r2SCAN gives the Ge$_{2}$PdSrZn(100) surface (I$\bar{4}$m2) (4.3 Å slab) a mean nearest-neighbour (NN) spacing of 2.610 Å, a vertical distance between the film's topmost and bottommost nuclei of 3.305 Å and a separation of the closest pair of atoms of 2.484 Å. r2SCAN predicts that the IrKS$_{2}$(11$\bar{2}$0) surface (R3m) (9.2 Å slab) has a mean nearest-neighbour (NN) spacing of 2.500 Å, a vertical distance between the film's topmost and bottommost nuclei of 8.662 Å and a separation of the closest pair of atoms of 2.250 Å.